trigonal MoNbCN (#156), +1.5% uniaxial strain along [0001] by GGA-PBEsol -> volume 10 Å³/atom